- alpha-Al2O3, Ag interstitial defect (Ag_{i}), ground-state structure at each charge state q: hybrid DFT (HSE06) (remark: the same atoms are lower as another defect; not checked against measurements) lowest principal value of the elastic dipole (positive if it expands the crystal) (charge +1, Fermi level at the valence band top) 23.5 eV, middle principal value of the elastic dipole (positive if it expands the crystal) (charge +1, Fermi level at the valence band top) 23.5 eV, highest principal value of the elastic dipole (positive if it expands the crystal) (charge +1, Fermi level at the valence band top) 41.0 eV
- β-Ga2O3 (space group C2/m, no. 12), Zn–F defect pair (Zn_{Ga}–F_{O}), ground-state structure at each charge state q: HSEsol (remark: not checked against measurements) lowest principal value of the elastic dipole (positive if it expands the crystal) (charge 0) 2.5 eV, middle principal value of the elastic dipole (positive if it expands the crystal) (charge 0) 3.6 eV, highest principal value of the elastic dipole (positive if it expands the crystal) (charge 0) 4.2 eV